{"compound": "HgNa₂I₄", "space_group": "P-4m2", "method": "HSE06", "formation energy from the elements [eV atom⁻¹]": -0.96}
{"compound": "BiPoF", "space_group": "R-3m", "method": "vdW-DF-cx", "formation energy from the elements [eV atom⁻¹]": -1.07}
{"compound": "beta-brass (CuZn)", "space_group": "Pm-3m", "method": "r²SCAN+rVV10", "formation energy from the elements [eV atom⁻¹]": -0.11, "measured": "formation enthalpy -23 kJ/mol"}
{"compound": "ZrSnO3", "space_group": "R-3", "method": "vdW-DF-cx", "formation energy from the elements [eV atom⁻¹]": -2.56}
{"compound": "ZrCl4", "space_group": "Cmmm", "method": "r²SCAN+D4", "formation energy from the elements [eV atom⁻¹]": -2.09, "measured": "ZrCl4 (P2/c): formation enthalpy -980.5 kJ/mol (single crystal, 298 K)"}
{"compound": "Ag₂SrO₂", "space_group": "I4₁/amd", "method": "r2SCAN", "formation energy from the elements [eV atom⁻¹]": -1.28}
{"compound": "Nb₂BiYO₈", "space_group": "C2", "method": "r²SCAN+rVV10", "formation energy from the elements [eV atom⁻¹]": -2.93}
{"compound": "Ni₂SrP₂", "space_group": "I4/mmm", "method": "PBEsol", "formation energy from the elements [eV atom⁻¹]": -0.86}
{"compound": "FeRbSe₂", "space_group": "I-4m2", "method": "r²SCAN+rVV10", "formation energy from the elements [eV atom⁻¹]": -0.85}
{"compound": "RaCd2As2", "space_group": "P-3m1", "method": "r²SCAN+rVV10", "formation energy from the elements [eV atom⁻¹]": -0.74}
{"compound": "Sn₂La₂SrAs₄", "space_group": "P-3m1", "method": "r²SCAN+rVV10", "formation energy from the elements [eV atom⁻¹]": -1.12}
{"compound": "PaSrN₂", "space_group": "P6₃/mmc", "method": "PBEsol", "formation energy from the elements [eV atom⁻¹]": -1.44}
{"compound": "Mg4Pt5ZnGe5", "space_group": "Pnma", "method": "r2SCAN", "formation energy from the elements [eV atom⁻¹]": -0.55}
{"compound": "CdNaSb₃", "space_group": "Cmc2₁", "method": "r²SCAN+rVV10", "formation energy from the elements [eV atom⁻¹]": -0.15}
{"compound": "Hf3ZrCN3", "space_group": "Pm-3m", "method": "r2SCAN", "formation energy from the elements [eV atom⁻¹]": -1.74}
{"compound": "Al₂CaTe₄", "space_group": "I422", "method": "r²SCAN+rVV10", "formation energy from the elements [eV atom⁻¹]": -0.90}
{"compound": "SnAuSrLiP", "space_group": "P4/nmm", "method": "r2SCAN", "formation energy from the elements [eV atom⁻¹]": -0.80}
{"compound": "RbIrPbH6", "space_group": "P63mc", "method": "r2SCAN", "formation energy from the elements [eV atom⁻¹]": -0.21}
{"compound": "Ni₃AcBaAs₃O", "space_group": "P4/nmm", "method": "r2SCAN", "formation energy from the elements [eV atom⁻¹]": -1.31}
{"compound": "NH₄Li₂Be₂F₇", "space_group": "Pnma", "method": "r²SCAN+rVV10", "formation energy from the elements [eV atom⁻¹]": -2.51}
{"compound": "Cd₂(HCO₂)₃(OH)", "space_group": "P1", "method": "r2SCAN", "formation energy from the elements [eV atom⁻¹]": -1.05}
{"compound": "LiMoP2", "space_group": "R-3m", "method": "r²SCAN+rVV10", "formation energy from the elements [eV atom⁻¹]": -0.55}
{"compound": "MgRbI₃", "space_group": "R-3", "method": "r²SCAN+rVV10", "formation energy from the elements [eV atom⁻¹]": -1.36}
{"compound": "W₂AlGaO₈", "space_group": "Cm", "method": "r2SCAN", "formation energy from the elements [eV atom⁻¹]": -2.44}